[HSE06 with r²SCAN's spin-orbit shift] 2D heterostructure WSeTe/In2Se3-oct (remark: unreliable, as it has next to no gap): computed band gap Eg of the bottom layer = 1.504 eV, computed band gap Eg of the top layer = 1.493 eV
[HSE06 with r²SCAN's spin-orbit shift] 2D heterostructure WSeS/MoxW1−xS2 (x = 0.75): computed band gap Eg of the bottom layer = 2.064 eV, computed band gap Eg of the top layer = 1.904 eV
[HSE06 with r²SCAN's spin-orbit shift] 2D heterostructure PtTe2/PtSeS (remark: unreliable, as it has next to no gap): computed band gap Eg of the bottom layer = 2.111 eV, computed band gap Eg of the top layer = 0.646 eV
[HSE06 with r²SCAN's spin-orbit shift] HfSSe on WSTe (remark: unreliable, as it has next to no gap): computed band gap Eg of the bottom layer = 1.649 eV, computed band gap Eg of the top layer = 1.411 eV
[HSE06 with r²SCAN's spin-orbit shift] PtS2 on HfS2: computed band gap Eg of the bottom layer = 2.007 eV, computed band gap Eg of the top layer = 2.621 eV
[HSE06 with r²SCAN's spin-orbit shift] MoSeS on PtSTe: computed band gap Eg of the bottom layer = 1.230 eV, computed band gap Eg of the top layer = 1.938 eV
[HSE06 with r²SCAN's spin-orbit shift] 2D heterostructure MoSe2/MoSi2N4: computed band gap Eg of the bottom layer = 2.396 eV, computed band gap Eg of the top layer = 1.795 eV
[HSE06 with r²SCAN's spin-orbit shift] 2D heterostructure MgAl2S4/WS2: computed band gap Eg of the bottom layer = 2.044 eV, computed band gap Eg of the top layer = 3.018 eV
[HSE06 with r²SCAN's spin-orbit shift] 2D heterostructure MoxW1−xSe2 (x = 0.5)/HfS2: computed band gap Eg of the bottom layer = 2.007 eV, computed band gap Eg of the top layer = 1.759 eV
[HSE06 with r²SCAN's spin-orbit shift] 2D heterostructure TeO2/MoTe2: computed band gap Eg of the bottom layer = 1.367 eV, computed band gap Eg of the top layer = 3.665 eV
[HSE06 with r²SCAN's spin-orbit shift] 2D heterostructure MoTe2/PtSeTe: computed band gap Eg of the bottom layer = 1.131 eV, computed band gap Eg of the top layer = 1.367 eV
[HSE06 with r²SCAN's spin-orbit shift] 2D heterostructure PtSeS/PtTeSe: computed band gap Eg of the bottom layer = 1.131 eV, computed band gap Eg of the top layer = 2.111 eV
[HSE06 with r²SCAN's spin-orbit shift] 2D heterostructure WS2/SnSe2: computed band gap Eg of the bottom layer = 1.452 eV, computed band gap Eg of the top layer = 2.044 eV
[HSE06 with r²SCAN's spin-orbit shift] 2D heterostructure ZrS2/MoxW1−xTe2 (x = 0.75) (remark: unreliable, as it has next to no gap): computed band gap Eg of the bottom layer = 1.328 eV, computed band gap Eg of the top layer = 1.981 eV
[HSE06 with r²SCAN's spin-orbit shift] 2D heterostructure In2Se3-tet/HfSe3: computed band gap Eg of the bottom layer = 1.053 eV, computed band gap Eg of the top layer = 1.504 eV
[HSE06 with r²SCAN's spin-orbit shift] 2D heterostructure HfNI/MoSeS: computed band gap Eg of the bottom layer = 1.938 eV, computed band gap Eg of the top layer = 1.367 eV